DFT results

r2SCAN predicts that vacancy on the C sublattice at the Si core of the 30° Shockley partial in the basal plane of hexagonal SiC [P6_3mc] (4H polytype, Burgers vector 1/3⟨1-100⟩, line along ⟨11-20⟩, glide plane (0001), core structure: glide set, with its core atoms paired along the line, one defect per 12.3 Å of line) (remark: not checked against measurements) has an ε(-1/-2) − E_VBM in the bulk of 2.36 eV.
TASK on r2SCAN geometries predicts that SiGe (F-43m) with Al replacing 0.926% of the Ge atoms (2.2×10²⁰ cm⁻³) (ordered alloy, neutral dopants in a periodic supercell, undoped r2SCAN lattice parameters, without SOC) (remark: not checked against measurements) has an energy of the L valley above the CBM (undoped) of 0.541 eV and a Δ(EL − Ec) of the L conduction valley on doping of 0.005 eV.
HSE06+rVV10 on r2SCAN+rVV10 geometries predicts that an isolated Mo atom on suspended single-layer h-BN containing a V_B, strained 6% biaxially in tension (remark: the same calculation in r2SCAN+rVV10 missed its lab check) has a −ΔE_ads at the most stable site, relative to the free atom of 9.87 eV, an energy at the penetration transition state, referenced to the free atom of -9.44 eV, an energy change from an adatom on the pristine sheet to the most stable site of -9.60 eV and a relative energy of the pass-through transition state (zero: adatom on pristine sheet) of -9.17 eV.
HSE06-D3(BJ)//r2SCAN+rVV10 gives the etch step (*Si)SiCl3 + Cl(g) → *Si• + SiCl4(g) (Cl• breaking the last Si-Si back bond) on Si(111), with one H on each top Si atom (1.15 nm² cell) (remark: this method missed its lab check on barriers; a barrierless path may exist; a lower path may exist; its electronic state is in doubt; semilocal DFT tends to lower or remove radicals' barriers; the saddle covers only part of the step; the saddle may be that of another motion) an intrinsic barrier from the adsorbed state of -0.02 eV and a reverse activation energy from the adsorbed products of 1.61 eV.
r2SCAN+rVV10 gives WCl6/m-ZrO2(-111) (clean surface) (molecular adsorbate, areal density 0.75 nm⁻²) (remark: not checked against measurements; at best metastable, as a reacted form is lower in r2SCAN+rVV10; a bond of the surface opens) an adsorbate binding energy Eb (more negative = stronger binding) of -1.76 eV.
B2GP-PLYP-D3(BJ)//ωB97X-D3(BJ) predicts that gaseous Ir(iPr-amd) (name: (N,N'-diisopropylacetamidinato)iridium) (remark: not checked against measurements; a ground state's spin is unsure; spin-contaminated) has an adiabatic electron affinity EA_ad (anion undergoes rearrangement) of 0.54 eV and a vertical electron detachment energy of the rearranged anion of 1.32 eV.
r2SCAN predicts that an O atom (bonded to 2 In and 1 Ga; 2.76 Å from the defect) at interstitial H (charge +1; as a hydroxyl; nearest metals Zn at 2.5 Å, In at 2.5 Å, Zn at 2.7 Å, In at 2.8 Å and Ga at 3.5 Å) in a-In–Ga–Zn–O with cation ratio In:Ga:Zn = 3:1:2 (remark: not checked against measurements; a learned potential made the glass; includes a lasting rearrangement of the glass; without the cell's charged background, about 0.2 eV higher per unit of positive charge; with the core hole its sign may differ) has an O 1s XPS binding energy shift (initial-state approximation) referenced to the mean of all O sites in the defect-free film of -0.15 eV and an O 1s binding energy shift in the initial-state approximation, relative to the same atom without the defect of 0.41 eV.
optB88-vdW//PBE0-D3(BJ) gives the gas-phase reaction Al(C2H5)2(CH3O) → Al(C2H5)2 + CH3O (remark: not checked against measurements) a ΔH_298K of reaction of 459.4 kJ/mol.